First-principles data

## monoclinic zirconium oxide, Cl_O–Sc_Zr complex, charge +1, spin 1/2, on the O site with 3 Zr at a mean 2.09 Å, about C1 symmetry, nucleus: Cl with 3 O at 2.40 to 2.73 Å, 1 Sc at 2.41 Å and 3 Zr at 2.54 to 3.09 Å, part of the defect, 2.4 Å from the atom with the most spin
hybrid DFT (HSE06) results
remark: this charge is never the stable one; the sign means little, as η is near 1
quadrupolar coupling constant C_Q of chlorine-35: -15.5 MHz
electric field gradient asymmetry parameter: 0.95

## alpha-aluminium oxide, Cl_O–Mg_Al complex, charge +1, spin 1/2, about C1 symmetry, nucleus: Cl with 3 Al at 2.13 to 2.26 Å and 1 Mg at 2.32 Å, part of the defect, 2.75 Å from the atom with the most spin
DD-PBE0 on HSE06 geometries results
remark: this charge is never the stable one
quadrupolar coupling constant C_Q of chlorine-35: 14.6 MHz
net spin within the atom's Voronoi cell: 0.005 electrons